Formula, Method, Remark, Thermochemical reaction threshold ΔE(0 K) [eV]
gas-phase ion-pair formation e⁻ + Hf(NMe2)3(OH) → Hf(NMe2)2(OH)⁺ + NMe2⁻ + e⁻, ωB97M-V//ωB97X-D3(BJ), not checked against measurements, 9.20